HISS predicts that V_O near the a-Al₂O₃/a-InGa₃Zn₂O₈ interface (1.2 Å into the amorphous Al2O3 from interface 1, at a site bonded to 2 Al + 1 Ga) (remark: one site in one model; one charge is only metastable; a nearby site is lower; a lower state of another sort isn't counted; includes a wider rearrangement of the stack; not converged with the cell's size; a lower structure may be missing; the same calculation in HSE06 missed its lab check) has a +2/+1 CTL referenced to the VBM of amorphous InGa₃Zn₂O₈ of 4.20 eV.
HSE06 predicts that a Ga vacancy close to the interface between an amorphous HfO₂ layer and the amorphous InGa₃Zn₂O₈ beneath it (3.0 Å into the amorphous InGa3Zn2O8 from interface 1) (remark: one site in one model; the defect moves or rebonds away from this site; includes a wider rearrangement of the stack; this method missed its lab check) has a +2/0 CTL referenced to the VBM of amorphous InGa₃Zn₂O₈ of 1.00 eV.